Co4PtAl5 (P4/mmm) (+1.6% biaxial strain in the (001) plane, other dimensions held) was studied in SevenNet-l3i5 (machine-learned potential), where its E_strain equals 7.336 meV per atom and its average in-plane stress (tensile positive) equals 5.824 GPa.

ScInS2 (P6_3/mmc) (+0.5% biaxial strain in the (10-10) plane) was studied in HSE06, where its cell parameter along the c axis equals 15.02 Å, its calculated density equals 4.084 g/cc, its mean nearest-neighbour distance equals 2.731 Å, its smallest first-neighbour distance of indium equals 3.162 Å, its maximum first-shell In–neighbour separation r_max equals 3.175 Å and its relative change in the (10-10) interplanar spacing equals -0.289 %.